Within harmonic transition-state theory on optB88-vdW//rev-vdW-DF2, surface decomposition of Al(CH2CHCH2)I* to Al(CH2CHCH2)* + I* on the Al termination of Ni2Al3(10-11) (remark: the same calculation in rev-vdW-DF2 missed its lab check on barriers) is found to have a log10(k_f/s⁻¹) at 200 °C of 10.6, a log10(k_f/s⁻¹) at 300 °C of 10.9, a log10(k_f/s⁻¹) at 400 °C of 11.1 and a log10 of the reverse rate constant in s⁻¹ at 300 °C, per site at unit coverages of 10.2.